DFT results

formula & space group & case & method & remark & result \\
\hline
Cr$_{6}$AlGa$_{2}$C$_{3}$ & C2/m & - & r²SCAN & doubtful & net spin moment 0.54 μB/atom \\
Ca$_{3}$AlGa$_{2}$Si$_{2}$TaO$_{14}$ & C2 & - & r²SCAN & - & highest Γ-point phonon frequency of the simulation cell 999.0 cm-1; excess enthalpy over a mechanical mixture of P321 Ca$_{3}$Ga$_{3}$Si$_{2}$TaO$_{14}$ and P321 Ca$_{3}$Al$_{3}$Si$_{2}$TaO$_{14}$ 0.326 meV/atom \\
Pb3SiO6 & R-3 & - & DFT-LDA & - & E$_{form}$ -1.69 eV per atom \\
NbMo$_{2}$Al$_{9}$ & Fmmm & - & HSE & - & calculated band-gap energy 0.00 eV \\
Sc2Zr2Si3GeAs4 & Fmm2 & - & HSE12s & doubtful: the cell and its end members may not have kept one structure & excess enthalpy over a mechanical mixture of P4mm ScZrGe$_{2}$As$_{2}$ and P4mm ScZrSi$_{2}$As$_{2}$ 2.920 meV/atom \\
GdVO4 & P4/nbm & -2% uniaxial strain along [110] & r²SCAN & - & net spin moment 1.17 μB/atom \\
HgCdSTe & R3m & fixed HgZnSTe cell & HSE & - & calculated band-gap energy 0.00 eV \\
LaCO$_{3}$F & P$\bar{6}$2m & - & r²SCAN+D4 & - & calculated band-gap energy 4.88 eV \\